DFT results

| Formula | Symmetry | Method | Result |
|---|---|---|---|
| FeCuAl intermetallic | P4/nmm | r2SCAN | minimum Fe–Fe interatomic distance 2.43 Å; minimum Cu–Cu interatomic distance 2.52 Å; first-neighbor distance r(Cu–Al) 2.53 Å |
| CuGe2O6Zn | C2/c | r2SCAN | first-neighbor distance r(Ge–O) 1.73 Å; first-neighbor distance r(Cu–O) 1.91 Å; first-neighbor distance r(Zn–O) 2.04 Å |
| Ba3Rh4In2 intermetallic | C2/m | r2SCAN | minimum Rh–Rh interatomic distance 2.66 Å; first-neighbor distance r(Rh–In) 2.68 Å; first-neighbor distance r(Ba–Rh) 3.10 Å |
| GdMgAg intermetallic | P-62m | r2SCAN | first-neighbor distance r(Mg–Ag) 2.83 Å; first-neighbor distance r(Gd–Ag) 3.14 Å |
| barium palladium tin silicide BaPdSnSi2 | I4mm | r2SCAN | first-neighbor distance r(Pd–Si) 2.48 Å; first-neighbor distance r(Sn–Si) 2.78 Å; first-neighbor distance r(Ba–Sn) 3.46 Å |
| Ta2Cr | I4/mmm | r2SCAN | first-neighbor distance r(Ta–Cr) 2.68 Å |
| thorium nickel zinc silicide Th2Ni3ZnSi4 | P-4m2 | r2SCAN | first-neighbor distance r(Ni–Si) 2.33 Å; first-neighbor distance r(Zn–Si) 2.43 Å; first-neighbor distance r(Th–Si) 3.10 Å |
| Cs2MoSe4 | Pnma | r²SCAN+rVV10 | first-neighbor distance r(Mo–Se) 2.31 Å; first-neighbor distance r(Cs–Se) 3.55 Å |
| BaYF6 | P-1 | r2SCAN | minimum F–F interatomic distance 1.62 Å; first-neighbor distance r(Y–F) 2.19 Å; first-neighbor distance r(Ba–F) 2.55 Å |
| As2La4PSb | P2/m | r²SCAN+rVV10 | first-neighbor distance r(La–As) 3.06 Å; first-neighbor distance r(La–P) 3.10 Å; first-neighbor distance r(La–Sb) 3.18 Å |
| FO5V3 | P-1 | r²SCAN+U | first-neighbor distance r(V–O) 1.77 Å; first-neighbor distance r(V–F) 1.96 Å |
| W2MnNi9 | P4/mmm | r2SCAN | first-neighbor distance r(W–Ni) 2.48 Å; minimum Ni–Ni interatomic distance 2.52 Å; first-neighbor distance r(Mn–Ni) 2.53 Å |
| Ti4NbCo3 | Pmmm | r2SCAN | first-neighbor distance r(Ti–Co) 2.56 Å; first-neighbor distance r(Ti–Nb) 2.63 Å |
| barium lutetium copper oxide Ba2LuCu3O6 | P4/mmm | r2SCAN | first-neighbor distance r(Cu–O) 1.80 Å; first-neighbor distance r(Lu–O) 2.37 Å; first-neighbor distance r(Ba–O) 2.76 Å |
| lithium platinum silicide Li4Pt3Si | R32 | r2SCAN | first-neighbor distance r(Pt–Si) 2.38 Å; first-neighbor distance r(Li–Pt) 2.55 Å; minimum Li–Li interatomic distance 2.59 Å |
| FeCuGe | P4/nmm | r2SCAN | first-neighbor distance r(Cu–Ge) 2.42 Å; minimum Fe–Fe interatomic distance 2.55 Å |
| CuGe3P4 | Pmn21 | r2SCAN | first-neighbor distance r(Cu–P) 2.25 Å; first-neighbor distance r(Ge–P) 2.35 Å |
| Zr5Cr | P4/mmm | r2SCAN | first-neighbor distance r(Zr–Cr) 2.96 Å; minimum Zr–Zr interatomic distance 3.12 Å |
| cesium potassium thallium iodide CsKTl2I4 | P2/m | r²SCAN+rVV10 | first-neighbor distance r(Tl–I) 3.46 Å; first-neighbor distance r(K–I) 3.59 Å; first-neighbor distance r(Cs–I) 3.70 Å |
| Pb2GdTaO6 | C2/m | r2SCAN | first-neighbor distance r(Ta–O) 1.98 Å; first-neighbor distance r(Gd–O) 2.29 Å; first-neighbor distance r(Pb–O) 2.53 Å |
| SrAg2Al2 intermetallic | I4/mmm | r2SCAN | first-neighbor distance r(Ag–Al) 2.63 Å; first-neighbor distance r(Sr–Ag) 3.40 Å |
| lanthanum nickel germanide La4Ni3Ge8 | Pmm2 | r2SCAN | first-neighbor distance r(Ni–Ge) 2.37 Å; minimum Ge–Ge interatomic distance 2.57 Å; first-neighbor distance r(La–Ge) 3.14 Å |
| C4CsKN4Ni | C2/c | r2SCAN | first-neighbor distance r(C–N) 1.16 Å; first-neighbor distance r(Ni–C) 1.83 Å; first-neighbor distance r(K–N) 2.80 Å; first-neighbor distance r(Cs–N) 3.30 Å |
| HfPdGa2 intermetallic | Cmcm | r2SCAN | minimum Ga–Ga interatomic distance 2.52 Å; first-neighbor distance r(Pd–Ga) 2.52 Å; first-neighbor distance r(Hf–Pd) 2.82 Å |
| ZrTi2Al5 intermetallic | I4/mmm | r2SCAN | first-neighbor distance r(Ti–Al) 2.74 Å; first-neighbor distance r(Zr–Al) 2.83 Å |
| BaIn2Sn2 intermetallic | I4/mmm | r2SCAN | first-neighbor distance r(In–Sn) 3.02 Å; first-neighbor distance r(Ba–Sn) 3.83 Å |
| rubidium chromium selenide Rb4CrSe4 | P42/nmc | r²SCAN+rVV10 | first-neighbor distance r(Cr–Se) 2.33 Å; first-neighbor distance r(Rb–Se) 3.47 Å |
| LaMg3Ag2 intermetallic | C2/m | r2SCAN | minimum Ag–Ag interatomic distance 2.69 Å; first-neighbor distance r(Mg–Ag) 2.70 Å; first-neighbor distance r(La–Ag) 3.32 Å |
| radium nickel protactinium oxide Ra2NiPaO6 | Fm-3m | r²SCAN+U | first-neighbor distance r(Ni–O) 2.07 Å; first-neighbor distance r(Pa–O) 2.16 Å; first-neighbor distance r(Ra–O) 2.99 Å |
| RbAg2ZnF8 | P-1 | r2SCAN | first-neighbor distance r(Ag–F) 1.96 Å; first-neighbor distance r(Zn–F) 2.00 Å; first-neighbor distance r(Rb–F) 2.70 Å |
| C9H9N3O2S2 | P-1 | r²SCAN+rVV10 | first-neighbor distance r(H–N) 1.03 Å; first-neighbor distance r(C–H) 1.08 Å; first-neighbor distance r(C–N) 1.29 Å; minimum C–C interatomic distance 1.39 Å; first-neighbor distance r(O–S) 1.44 Å; first-neighbor distance r(C–S) 1.74 Å |
| AuCuMg3PdY3 | P-6 | r2SCAN | first-neighbor distance r(Mg–Cu) 2.69 Å; first-neighbor distance r(Mg–Au) 2.94 Å; first-neighbor distance r(Mg–Pd) 2.96 Å; first-neighbor distance r(Y–Pd) 2.99 Å |